DFT results

the gas-phase reaction Al(CH3)ClF → AlCl + CH3F by CCSD(T)//PBE0-D3(BJ) (remark: the same calculation in ωB97M-V missed its lab check on main-group barriers) => activation enthalpy at 298 K (one step) 443.5 kJ/mol
gas-phase reaction CH2NH → HCN + H2 by CCSD(T)//PBE0-D3(BJ) (remark: the same calculation in ωB97M-V missed its lab check on main-group barriers) => activation enthalpy at 298 K (one step) 405.1 kJ/mol
gas-phase reaction W(NtBu)2H(NMe2) → W(NtBu)2 + HNMe2 by CCSD(T)//PBE0-D3(BJ) (remark: not checked against measurements; the saddle lies below the separated products) => activation enthalpy at 298 K (one step) 209.3 kJ/mol
gas-phase reaction Al(dmap)Cl2 → AlHCl2 + CH3N(CH3)CH2C(CH3)O, dmap: 1-dimethylamino-2-propoxide by ωB97M-V//PBE0-D3(BJ) (remark: this method missed its lab check on main-group barriers; the saddle lies below the separated products) => activation enthalpy at 298 K (one step) 244.5 kJ/mol
gas-phase oxidative addition MoCp(CO)(NO) + NH3 → MoH(NH2)Cp(CO)(NO) by PBE0-D3(BJ)//ωB97X-D3(BJ) (ωB97X-V for some structures) (remark: the same calculation in ωB97M-V missed its lab check on activation energies) => activation enthalpy at 298 K (from separated reactants, singlet path) -2.4 kJ/mol
the gas-phase silylation TaCl5 + SiH2Cl2 → Ta(SiHCl2)Cl4 + HCl by PBE0-D3(BJ)//ωB97X-D3(BJ) (remark: not checked against measurements) => activation enthalpy at 298 K (from separated reactants, singlet path) 129.0 kJ/mol
gas-phase reaction Si(OiPr)4 → Si(OH)(OiPr)3 + propene by r2SCAN-D4//PBE0-D3(BJ) (remark: not checked against measurements) => activation enthalpy at 298 K (one step) 229.2 kJ/mol
gas-phase reaction Bi(OiPr)3 → BiH(OiPr)2 + Me2CO by ωB97M-V//PBE0-D3(BJ) (remark: not checked against measurements) => activation enthalpy at 298 K (one step) 153.4 kJ/mol, Gibbs energy of activation at 298 K and 1 bar (one step) 151 kJ/mol, Gibbs energy of activation at 500 K and 1 bar (one step) 149 kJ/mol, Gibbs energy of activation at 700 K and 1 bar (one step) 146 kJ/mol
the gas-phase reaction Zn(OiPr)2 + HF → ZnF(OiPr) + iPrOH by ωB97M(2)//PBE0-D3(BJ) (remark: not checked against measurements; the saddle lies below the separated products; the reactants first form a complex; the barrier from the reactants' complex may be much higher) => activation enthalpy at 298 K (one step, from separated reactants) -47.0 kJ/mol
gas-phase reaction Sc(OiPr)3 → ScH(OiPr)2 + Me2CO by r2SCAN-D4//PBE0-D3(BJ) (remark: not checked against measurements; the saddle lies below the separated products; a lower saddle may have been missed) => activation enthalpy at 298 K (one step) 119.6 kJ/mol
gas-phase reaction MoOF₄ + CH₃OH → MoO(CH₃O)F₃ + HF by ωB97M-V//ωB97X-D3(BJ) (remark: this method missed its lab check on activation energies) => activation enthalpy at 298 K (from separated reactants, singlet path) 4.5 kJ/mol
the gas-phase oxidative addition Pt(CH3)2(cod) + H2O → PtH(CH3)2(cod)(OH), cod: 1,5-cyclooctadiene by PW6B95-D3(BJ)//ωB97X-D3(BJ) (remark: the same calculation in ωB97M-V missed its lab check on activation energies) => activation enthalpy at 298 K (from separated reactants, singlet path) 190.3 kJ/mol
the gas-phase reaction Co(MeCp)(cod) + NH3 → Co(NH2)(cod) + MeCpH, cod: 1,5-cyclooctadiene by r2SCAN-D4//PBE0-D3(BJ) (remark: not checked against measurements; the saddle lies below the separated products; the products need a change of spin; the barrier from the reactants' complex may be much higher) => activation enthalpy at 298 K (one step, from separated reactants) 195.1 kJ/mol
gas-phase reaction MoCpMe(CO)3 + H2 → MoCpH(CO)3 + CH4 by r2SCAN-D4//PBE0-D3(BJ) (remark: not checked against measurements; oxidative addition wasn't searched) => activation enthalpy at 298 K (one step, from separated reactants) 181.0 kJ/mol
gas-phase oxidative insertion of Rh(Me-amd)(CO)₂ into SiH₄ to form RhH(Me-amd)(SiH₃)(CO)₂, Me-amd: N,N'-dimethylacetamidinate by PBE0-D3(BJ)//ωB97X-D3(BJ) (remark: the same calculation in ωB97M-V missed its lab check on activation energies) => activation enthalpy at 298 K (from separated reactants, singlet path) 38.5 kJ/mol
gas-phase reaction NbEt5 + NH3 → NbEt4(NH2) + C2H6 by r2SCAN-D4//PBE0-D3(BJ) (remark: not checked against measurements; the barrier from the reactants' complex may be much higher) => activation enthalpy at 298 K (one step, from separated reactants) 42.6 kJ/mol